According to rev-vdW-DF2, Sb2Ga2STe4Se (space group Cm) (remark: doubtful: the cell and its end members may not have kept one structure) has a ΔH_mix relative to Sb2Ga2SSe5 (Cm) and Sb2Ga2STe5 (Cm) of 6.215 meV/atom.